Task: estimate the r2SCAN result for triclinic ordered Ge0.3125Si0.6875 in P1, No. 1.
Answer: density ρ 3.34 g cm⁻³, decomposition energy (negative if stable) 7 meV atom⁻¹ and E_coh per atom 4.41 eV atom⁻¹

Task: estimate the Boltzmann equation in PET-MAD, on a structure that the potential relaxed and DFT didn't result for hexagonal NaTaSe2 (sodium tantalum selenide) in P6_3/mmc, No. 194 (temperature: 300).
Answer: relative weight of the Wigner coherence term in κ_lat at 300 K (BTE with an ML interatomic potential) 1.63 %, proportion of heat-carrying phonon scattering due to 4-phonon interactions at 300 K (Peierls-Boltzmann equation, machine-learning force field) 7.5 %, MLIP-BTE mean free path Λ50 at 50% thermal conductivity accumulation at 300 K 32.1 nm, aa component of the lattice thermal conductivity tensor at 300 K (phonon Boltzmann equation, ML interatomic potential) 10.80 W m⁻¹ K⁻¹, b-axis lattice thermal conductivity at 300 K (machine-learned interatomic potential, phonon BTE) 10.80 W m⁻¹ K⁻¹ and lattice thermal conductivity κL in the c direction at 300 K from the phonon BTE with a machine learning interatomic potential 2.88 W m⁻¹ K⁻¹

Task: estimate the Boltzmann equation in PET-MAD, on a structure that the potential relaxed and DFT didn't result for orthorhombic AgCu2PSe4 in Pmn2_1, No. 31 (temperature: 300).
Answer: MLIP-BTE ⟨κ_lat⟩ at 300 K 0.66 W m⁻¹ K⁻¹, largest eigenvalue of the κl tensor at 300 K (MLIP + BTE) 0.73 W m⁻¹ K⁻¹, min. principal κL (300 K, BTE, MLIP) 0.60 W m⁻¹ K⁻¹, ratio of κL along the most conductive direction to that along the least conductive at 300 K (Boltzmann transport, ML interatomic potential) 1.22, average lattice thermal conductivity without isotope scattering at 300 K from the Boltzmann transport equation with a machine-learned interatomic potential 0.67 W m⁻¹ K⁻¹ and average phonon linewidth-to-frequency ratio at 300 K from the Boltzmann transport equation with a machine-learned interatomic potential 6.59 %

Task: estimate the r2SCAN result for monoclinic CaAlTiN3 (calcium aluminum titanium nitride) in P2_1, No. 4.
Answer: κph,a (300 K, r2SCAN BTE) 15.22 W m⁻¹ K⁻¹, lattice contribution to the thermal conductivity along b at 300 K (Boltzmann transport, r2SCAN meta-GGA) 18.36 W m⁻¹ K⁻¹, lattice thermal conductivity κL in the c direction at 300 K from the phonon BTE with the r2SCAN functional 16.28 W m⁻¹ K⁻¹, phonon MFP at 50% of cumulative κL at 300 K from the Boltzmann transport equation with r2SCAN 92.2 nm, isotropic average of the lattice thermal conductivity tensor at 300 K without isotopic disorder (phonon Boltzmann equation, r2SCAN meta-GGA) 16.81 W m⁻¹ K⁻¹ and r2SCAN BTE 4ph share of heat-carrying phonon scattering at T = 300 K 3.2 %

Task: estimate the r2SCAN+rVV10 result for NaAgGaAlO4 in Pc.
Answer: E_f -2.1 eV atom⁻¹

Q: What does r2SCAN+rVV10 give for triclinic ordered ZnIn3.75Ga0.25ON4 in P1, No. 1?
A: The E_f is -0.4 eV atom⁻¹.

Q: What does r2SCAN give for a tetragonal GaSbO4(100) slab in I4_1md, No. 109?
A: The E_surf is 1.2 J m⁻².

Q: What does r2SCAN+rVV10 give for HgZn3BeSe5 in P1?
A: The E_f is -0.7 eV atom⁻¹.

Task: estimate the r2SCAN result for orthorhombic Mg2NbN3 (magnesium niobium nitride) in Cmcm, No. 63 (no spin).
Answer: V/N 12 A^3/atom

Experiment gives ZnO (wurtzite, P63mc) a thermal conductivity of 60 W/(m K) (in the basal plane).
Q: What does HSE06 give for zincblende ZnO (temperature: 300)?
A: The lattice thermal conductivity along the most conductive direction at 300 K from the Boltzmann transport equation with HSE06 is 59.47 W m⁻¹ K⁻¹, the HSE06-BTE average κ_lat at 300 K with no isotope scattering is 66.68 W m⁻¹ K⁻¹, the relative contribution of four-phonon processes to the scattering of heat-carrying modes at 300 K, from the Boltzmann transport equation with HSE06 is 11.8 %, the MFP below which phonons contribute 50% of κ_lat at 300 K (HSE06, BTE) is 148.0 nm, the 300 K lattice thermal conductivity (LTC) along a from the Peierls–Boltzmann equation using HSE06 is 59.47 W m⁻¹ K⁻¹ and the lattice contribution to the thermal conductivity along b at 300 K (Boltzmann transport, HSE06 hybrid functional) is 59.47 W m⁻¹ K⁻¹.

Q: What does r2SCAN give for cubic LiScIrP (lithium scandium iridium phosphide) in F-43m, No. 216?
A: The V/N is 14 A^3/atom.

Q: What does PBEsol give for orthorhombic intermetallic CoNi in Pmma, No. 51?
A: The phonon-limited resistivity along the most conductive direction at 300 K is 2.05 uOhm cm, the average transport spin polarization P (phonon scattering only) is 88 %, the magnitude of the mean phonon-limited current spin polarization is 88 % and the max. current spin polarization P_max over all directions (e–ph scattering only) is 90 %.

Task: estimate the r2SCAN result for hexagonal ScB3 (scandium boride) in P6/mmm, No. 191.
Answer: majority-minus-minority spin polarisation of the current 0.00 %, minimum directional plasma frequency 2.81 eV, plasma frequency maximized over polarization directions 3.48 eV, product of bulk resistivity and electron mean free path 19.8 10⁻¹⁶ Ω m², resistivity times electron mean free path along the axis where the product is smallest 18.3 10⁻¹⁶ Ω m² and ρ × λ (worst-case axis) 23.8 10⁻¹⁶ Ω m²

Q: What does r2SCAN+rVV10 give for a trigonal NiWSe2Cl2(11-20) slab in P3m1, No. 156?
A: The E_surf is 1.2 J m⁻².

Task: estimate the HSE06 result for rhombohedral WSb6O12 in R-3, No. 148.
Answer: calculated band gap 3.6 eV

Q: What does HSE06+D3 give for HgI2-type ZnCl2 (remark: with a line 70% as strong at 89 cm⁻¹)?
A: The dominant Raman peak frequency from the HSE06 hybrid functional is 255 1/cm.

Task: estimate the r2SCAN result for orthorhombic NdLuSc2O6 (neodymium lutetium scandium oxide) in Pmc2_1, No. 26.
Answer: bulk elastic modulus 176 GPa

Task: estimate the r2SCAN+rVV10 result for a triclinic Ga2OCl4(11-1) slab in P-1, No. 2 (remark: perhaps lowered by a distortion).
Answer: E_surf 0.2 J m⁻²

Task: estimate the r2SCAN result for rhombohedral Mo2CH in R-3m, No. 166.
Answer: bulk elastic modulus 309 GPa

Q: What does r2SCAN+rVV10 give for the (101) surface of RhBi3 in Pnma?
A: The E_surf is 0.4 J m⁻².

Task: estimate the rev-vdW-DF2 result for Tl4PbO3 in Cm.
Answer: V/N 22 A^3/atom

Task: estimate the linear response in r2SCAN result for rhombohedral VB3 (vanadium boride) in R-3m, No. 166 (spin-orbit: if heavy).
Answer: λ 0.56

Q: What does r2SCAN+rVV10 give for cubic Li2Sc2O (lithium scandium oxide) in Fd-3m, No. 227?
A: The V/N is 21 A^3/atom.

Q: What does AMSET without the carriers' screening of phonons (r2SCAN's bands fitted to HSE06's, with spin-orbit coupling) give for monoclinic YGeSbTe4 in Cm, No. 8?
A: The μp at 900 K from AMSET is 10 cm² V⁻¹ s⁻¹, the maximum p-type power factor at 900 K from AMSET is 7.2 μW/(cm K²), the Seebeck coefficient calculated with AMSET at 900 K and a hole concentration of 10¹⁹ cm⁻³ is 395 uV/K, the figure of merit zT at 900 K and optimal hole doping, using an assumed value of κl is 0.47, the hole drift mobility along the second-best axis at T = 900 K from AMSET is 10 cm² V⁻¹ s⁻¹ and the Fröhlich scattering rate for holes in the pristine material at 900 K is 230.4 per ps.